With DFT-r2SCAN, we obtain for Nb_C in carbon (C) in Fd-3m (spin-polarized, total moment 1 μB at charge state 0 and 2 μB at charge state -1) (remark: this method missed its lab check) a transition level above valence band (0/-1) of 3.08 eV and a transition level below conduction band (0/-1) of 1.28 eV. Calculations on Pt_i in tetragonal magnesium fluoride with DFT-HSE06 (remark: a lower state may be missing; spin-orbit coupling matters here, and is left out; less sure for a partly filled d or f shell; the host's gap may be too narrow; this method missed its lab check) yield a transition level above valence band (0/-2) of 7.53 eV and a transition level below conduction band (0/-2) of 1.93 eV. With HSE06 on r2SCAN geometries, we obtain for interstitially incorporated Co in amorphous Zr2Al2O7 (average of the lowest-energy sites of the cells) (remark: not checked against measurements; a learned potential made the glass; charge or spin leaves the guest in some cells) a transition level above valence band (+1/0) of 4.49 eV and a transition level above valence band (0/-1) of 4.65 eV. Calculations on Ir on Zr's site in monoclinic ZrO2 in P21/c (net spin 2 μB at charge +1 and 1 μB at charge 0) with DFT-r2SCAN (remark: the spin is unsure; this method missed its lab check) yield a transition level above valence band (+1/0) of 1.23 eV and a transition level below conduction band (+1/0) of 2.93 eV. Calculations on vanadium substituting for Si adjacent to P substituting for C in 4H-silicon carbide (ground-state structure at each charge state q) with DD-r2SCAN (remark: not checked against measurements) yield a transition level above valence band (+2/+1) of 0.80 eV, a pressure coefficient of the transition level's height above the valence band (+2/+1) of 11 meV/GPa and a pressure coefficient of the transition level's depth below the conduction band (+2/+1) of -8 meV/GPa. With DFT-HSE06, we obtain for a Hf_Al-Hf_Al pair in α-alumina in R-3c (ground-state structure at each charge state q) (remark: the spin is unsure; not checked against measurements) a transition level above valence band (0/-1) of 7.03 eV, a pressure coefficient of the transition level's height above the valence band (0/-1) of 13 meV/GPa and a pressure coefficient of the transition level's depth below the conduction band (0/-1) of 38 meV/GPa. Calculations on interstitial Ru in zinc-blende GaSb in F-43m with G0W0@r2SCAN + r2SCAN+rVV10 relaxation energies (remark: an unsure finite-size correction; a lower state may be missing; spin-orbit coupling matters here, and is left out; less sure for a partly filled d or f shell; a charge may not be stable; the guest may have taken a host atom's site; not converged with the cell's size; not checked against measurements) yield a transition level above valence band (+2/+1) of 0.13 eV. With DFT-r2SCAN, we obtain for a S_N-C_N pair in wurtzite aluminum nitride in P63mc (ground-state structure at each charge state q) (remark: its two charges lie on unlike sites or axes; not checked against measurements) a transition level above valence band (+1/0) of 0.87 eV, a pressure coefficient of the transition level's height above the valence band (+1/0) of 2 meV/GPa and a pressure coefficient of the transition level's depth below the conduction band (+1/0) of 40 meV/GPa. Calculations on Nb_Hf in baddeleyite-type hafnium oxide (ground-state structure at each charge state q) with DFT-HSE06 (remark: not checked against measurements) yield a transition level above valence band (+1/0) of 3.75 eV, a pressure coefficient of the transition level's height above the valence band (+1/0) of 14 meV/GPa and a pressure coefficient of the transition level's depth below the conduction band (+1/0) of -14 meV/GPa. With DD-r2SCAN, we obtain for O_i in hexagonal lanthanum oxide (spin-polarized, total moment 0 μB at charge state 0 and 1 μB at charge state -1, not the lowest-energy structure but a metastable one at charge state 0) (remark: one charge is never the lowest (negative U)) a transition level above valence band (0/-1) of 2.41 eV and a transition level below conduction band (0/-1) of 3.62 eV. With DFT-r2SCAN, we obtain for vanadium substituting for Y in C-type yttrium oxide (6-fold O-coordinated Y site, mean distance 2.28 Å, total magnetic moment 2 μB for q = 0 and 3 μB for q = -1) (remark: this method missed its lab check) a transition level above valence band (0/-1) of 3.45 eV and a transition level below conduction band (0/-1) of 1.22 eV. Calculations on Pd_i in 3R-molybdenum disulfide in R3m with G0W0@r2SCAN + r2SCAN+rVV10 relaxation energies (remark: not converged with the cell's size; a lower state may be missing; less sure for a partly filled d or f shell; a charge may not be stable; not checked against measurements) yield a transition level above valence band (+1/0) of -0.10 eV.